Calculated properties

According to DFT-r2SCAN, Y-substituted wurtzite AlN (16.7% cation-site substitution) ((0001) monodomain film, in-plane biaxial strain -3%, a single quasi-random Al$_{40}$Y$_8$N$_{48}$ configuration) (remark: not checked against measurements) has an elastic constant C$_{11}$ of 349 GPa, an elastic constant C$_{12}$ of 167 GPa, an elastic constant C$_{13}$ of 125 GPa, an elastic constant C$_{33}$ of 351 GPa and an elastic constant C$_{44}$ of 79 GPa. According to r2SCAN+rVV10, La-substituted wurtzite Ga$_{0.75}$Sc$_{0.25}$N (2.08% cation-site substitution) (zero external stress, random alloy modelled by one Ga$_{35}$Sc$_{12}$LaN$_{48}$ SQS, no domain walls) (remark: not checked against measurements) has an elastic constant C$_{11}$ of 289 GPa, an elastic constant C$_{12}$ of 140 GPa, an elastic constant C$_{13}$ of 119 GPa, an elastic constant C$_{33}$ of 261 GPa and an elastic constant C$_{44}$ of 76 GPa.